First-principles data

an extra Ag atom in amorphous Ni55W45, relaxed from the largest voids, mean over sites by r²SCAN (remark: not checked against measurements; a learned potential made the glass) => solution energy (against bulk Ag) 1.58 eV
CoSi2 (#225), La_Si defect, rich limits from the elemental reference phases or the onset of spontaneous vacancy formation, neglecting secondary compound phases by RPBE on r²SCAN geometries (remark: not checked against measurements) => solution energy (Co-rich, La from bulk La) 2.38 eV, solution energy (Si-rich, La from bulk La) 3.00 eV
MFM capacitor at V = 0 (film: Pca21 Hf0.5Zr0.5O2 (001), both electrodes: ZrB2 (0001) with Zr termination), 8 cation planes thick, ordered alloy, AlB2-type ZrB2 strained to fit the film, abrupt single-domain model, polarization counted from cubic fluorite, polarized from bottom to top, with one O moved from the film's outermost layer into the electrode at the bottom interface, one per 79 Å², neutral cell by r²SCAN+rVV10 (remark: this method missed its lab check; the film became distorted at an interface) => energy to move that O into the electrode 7.97 eV
clean GaN(10-10), O atom (bonded to C, and to Ga of the surface) of intact adsorbed HCOOH, surface coverage 1.01 nm⁻² by PBEsol ΔSCF on r²SCAN+rVV10 geometries (remark: its lab check passed, but had no case like this; at best metastable, as a reacted form is lower) => core-level O 1s binding energy (from the vacuum level of the adsorbate-free surface, calibrated to one measured line) 535.54 eV
P impurity at the Sigma 3 (112) symmetric tilt boundary about [1-10] in bcc W, A = 0.74 nm² per solute by PBEsol (remark: only its sign in r2SCAN was checked against measurements) => Rice-Wang change in the work of separation per solute atom (negative if embrittling) (solute left where the cleavage finds it) -2.59 eV
CoH(PF3)3* dissociation to Co(PF3)3* + H* at the (0001) surface of cobalt by RPBE//rev-vdW-DF2 => activation barrier from the adsorbed reactant 0.27 eV
the reaction HfCp(NH)Cl* → HfCp(NH)* + Cl* on Hf/N-terminated HfN(100) by harmonic transition-state theory on RPBE//rev-vdW-DF2 => log10 of the forward rate constant in s⁻¹ (200 °C) 5.1, log10 of the forward rate constant in s⁻¹ (300 °C) 6.5, log10 of the forward rate constant in s⁻¹ (400 °C) 7.4, log10 of the backward rate constant in s⁻¹ (300 °C, per site at unit coverages) 6.2
argutite (GeO2), Ag_Ge defect, charge 0, spin 1/2, about D2h symmetry by HSE06 => net spin on all the Ag atoms 0.41 electrons, net spin on all the Ge atoms 0.01 electrons, net spin on all the O atoms 0.58 electrons